DFT results

Compound  Symmetry  System  Method  Remark  Result
amorphous Si3N4 terminated with 4.3 F and 4.3 NH per nm²  -  O atom (bonded to H and C, and to Si of the surface; donating an H bond to N) of intact adsorbed EtOH, coverage 0.86 per nm²  PBEsol ΔSCF on r2SCAN+rVV10 geometries  not checked against measurements; one small patch, and a learned potential made the glass; the surface is metastable, as it has a lower form  core-level O 1s binding-energy shift (relative to O bonded to H and C in gaseous EtOH) -0.13 eV
α-cristobalite SiO2(101) with surface Si-H at 4.9 per square nanometre  -  O atom (in HO2; bonded to O, and to Si of the surface) of reacted O3 (split into OH (with H from the slab, on Si) and HO2 (with H from the slab, on Si)), coverage 0.61 per nm²  r2SCAN ΔSCF on r2SCAN+rVV10 geometries  not checked against measurements; other products may be lower  initial-state part of the O 1s shift (relative to O bonded to O in gaseous O3) -1.83 eV
bare IrO2(110)  -  etch step *Ir + *OH + HF(g) → *Ir-F + H2O(g) (HF turning OH into H2O; once the site has reacted with 1 HF), 1.20 nm² cell  rev-vdW-DF2//r2SCAN+rVV10  not checked against measurements; a structure isn't fully relaxed; its electronic state is in doubt; other bonds change too  reaction energy (from the separated reactants to the separated products) 1.33 eV
lithium in place of an tantalum atom in amorphous Cu50Ta50  -  mean over sites  DFT-r2SCAN  a learned potential made the glass  Bader charge of Li 0.83 e; Bader volume of Li 3.1 Å³; magnetic moment of Li 0 μB; distance from Li to its nearest atom 2.45 Å
H-transfer step from adsorbed CH3CHCH2 to the Rh(100) surface, CH3CHCH2* → CH3CHCH* + H*  -  -  r2SCAN+rVV10//rev-vdW-DF2  the same calculation in rev-vdW-DF2 missed its lab check  activation barrier from the adsorbed reactant 0.29 eV; energy of the transition state relative to the gas-phase reactant -1.42 eV
non-crystalline In-Zn oxide of metal composition In:Zn = 1:5  -  O atom (neighbours Zn at 1.88 Å (which has 4 O), Zn at 1.99 Å (5 O), Zn at 2.03 Å (5 O), Zn at 2.13 Å (5 O)), defect-free, quenched sample 4, 1 eV broadening, energy scale calibrated to ZnO's measured peak  LAK with a full core hole on r2SCAN geometries  such values missed their lab check; a learned potential made the glass  onset of the O K-edge absorption (where the cross-section reaches 0.25 Mb) 531.43 eV; centroid of the O K-edge absorption (over 528 to 548 eV) 538.58 eV; peak energy of the O K-edge absorption (1st of 3 peaks) 534.6 eV; peak energy of the O K-edge absorption (2nd of 3 peaks) 537.2 eV; peak energy of the O K-edge absorption (3rd of 3 peaks) 539.5 eV
non-crystalline In-Ga oxide of metal composition In:Ga = 1:2  -  O atom (bonded to 1 In and 2 Ga at 1.83 to 2.09 Å) (the 3rd highest in coupling of 3 such), defect-free, quenched sample 6  DFT-r2SCAN  such values missed their lab check; a learned potential made the glass  quadrupole coupling C_Q of ¹⁷O 5.22 MHz; field-gradient asymmetry η 0.48
aqueous cleavage of the Si-O bond of Si(OH)3-OC2H5 (a cluster model of deposited SiO2) by HF with H3O⁺  -  3 further explicit waters, etchant at 1 mol/L, its parts already together, associative path  r2SCAN-D4/SMD//B3LYP-D4  this method missed its lab check; the change with temperature is unreliable  log10 of the Eyring rate per bond in s⁻¹ (80 °C, 1 mol/L of preassociated etchant) 3.0
amorphous 1:4:1 indium-gallium-zinc oxide  -  Zn atom (bonded to 4 O; to 5 O without the defect; 3.83 Å from the defect) at an O vacancy (charge 0; the missing O was bonded to 2 Ga and 1 Zn; nearest metals Ga at 1.6 Å, Zn at 1.7 Å, Ga at 2.2 Å, Ga at 2.6 Å and In at 3.3 Å)  LAK on r2SCAN geometries  such values missed their lab check; a learned potential made the glass  quadrupole coupling C_Q of ⁶⁷Zn 22.2 MHz
bare α-Al2O3(0001)  -  band of the symmetric Mo-F stretch of F bonded to Mo (mixed with the Al-O stretch of O bonded to three Al and Mo; one mode per cell) at the reacting site after the step MoF6 → MoF5* + F*, 1.4 nm² cell  r2SCAN+rVV10  such values missed their lab check in r2SCAN+rVV10; the product may have lower forms; less sure, as it couples to atoms that were held  harmonic wavenumber 709 cm-1
non-crystalline In-Zn oxide of metal composition In:Zn = 1:2  -  O atom (bonded to 1 In and 3 Zn; 3.73 Å from the defect) at an O vacancy (charge 0; the missing O was bonded to 2 In and 1 Zn; nearest metals In at 1.6 Å, Zn at 1.6 Å, In at 2.1 Å, Zn at 2.9 Å and Zn at 3.2 Å)  HSE06 on r2SCAN geometries  such values missed their lab check; a learned potential made the glass  quadrupole coupling C_Q of ¹⁷O 2.92 MHz
gas-phase dissociative electron attachment e⁻ + Sb(NEtMe)2(OH) → Sb(NEtMe)(OH) + NEtMe⁻  -  -  ωB97M-V//ωB97X-D3(BJ)  not checked against measurements  thermochemical threshold energy at 0 K 1.84 eV
4H-SiC  P63mc  Cl on C's site next to interstitial F, 4H polytype, charge -1, spin 1/2, on the hexagonal site of C, about C1 symmetry, nucleus: F with 1 Si at 1.77 Å, part of the defect, 2.84 Å from the atom with the most spin  r2SCAN on HSE06 geometries  in a test radical the isotropic part was over 25% off the all-electron value  isotropic ¹⁹F hyperfine coupling a -2.13 MHz; axial ¹⁹F hyperfine coupling b (A∥ = a + 2b) 1.38 MHz
SiO2 with an underlying Si3N4 layer  -  Si atom (bonded to 2 O at 1.65 to 1.66 Å and 2 N at 1.70 to 1.71 Å; 1.6 Å from the defect's centre; 1.3 Å into the amorphous Si3N4 from the interface) at an O vacancy (charge +2; 0.2 Å into the amorphous SiO2 from the interface) in a stack  HSE06 ΔSCF  atoms' shifts narrowly missed their lab check; one small model of the interface; the defect has rebonded away from its first site; the frozen core made Si's shifts 12% too large in test molecules; not converged with the cell's size  core-level Si 2p binding-energy shift (relative to the mean line inside the amorphous Si3N4 without the defect) 2.18 eV
HI adsorbed on Si-terminated tetragonal MoSi2(112) precovered with 6.5 I per nm²  -  1.24 nm² cell  r2SCAN+rVV10//rev-vdW-DF2  the same calculation in rev-vdW-DF2 missed its lab check on clean surfaces; the surface itself rearranges; an adsorbed state may be short-lived; the layer has a lower arrangement that the search missed  change in adsorption energy from the clean surface (positive if weaker) 0.03 eV
interstitially incorporated Y in amorphous La2O3  -  charge +3, Fermi level at mid-gap, mean over cells' lowest sites  PBEsol on r2SCAN geometries  not checked against measurements; a learned potential made the glass; the glass settled further in some cells  solution energy (against bulk Y) -6.67 eV; solution energy (against a free Y atom) -11.29 eV